Simulation summary

HSE06 hybrid DFT gives the P21/c monoclinic phase of HfO₂ with Sc dopants on 3.12% of cation sites and Ta co-dopants on 3.12% (stress-free, Hf₃₀ScTaO₆₄ SQS supercell, one configuration) (remark: not checked against measurements) a mean optical dielectric constant of 4.29.

rev-vdW-DF2 predicts that the loss of one H atom from adsorbed CH₂CHCH₂ to the Mo(110) surface, leaving CH₂CHCH* and H* (remark: this method missed its lab check) has an activation energy from the adsorbed reactant of 0.53 eV.

scalar-relativistic LDA gives an isolated pair of neutral Mo and Rh atoms (lowest electronic state found, classical scattering by the repulsive part of the potential, by centre-of-mass energy) (remark: not checked against measurements) a σMT(E = 100 eV) of 4.40 Å², a σMT(E = 300 eV) of 2.98 Å², a σMT(E = 1000 eV) of 1.77 Å² and a σMT(E = 3000 eV) of 0.953 Å².

binary-encounter-Bethe (BEB) theory on Hartree-Fock orbitals with an ωB97M-V threshold predicts that gaseous SiFClBr (name: bromochlorofluorosilyl radical) (remark: not checked against measurements) has a peak electron-impact total ionization cross section (TICS) of 10.1 Å² and an electron impact energy at maximum σ_ion of 72 eV.